Simulation summary

Calculations on Irᵢ in baddeleyite-type hafnium oxide (μ_tot(q = +3) = 0 μB, μ_tot(q = +2) = 1 μB) with HSE06 yield a total mass-weighted distortion ΔQ (+3/+2) of 4.37 amu^½ Å and a maximum atomic displacement between charge states +3 and +2 of 0.52 Å.